Formula, Symmetry, Case, Functional, Remark, Result
C3NScSn3, "Pm, monoclinic", same cell size and shape as GaSn3C3N, SevenNet-0 (machine-learned potential), without LO-TO splitting, highest zone-center phonon frequency 731 cm⁻¹
BaPdTe2, I-4m2, -, SCAN+rVV10, -, formation energy -1.12 eV per atom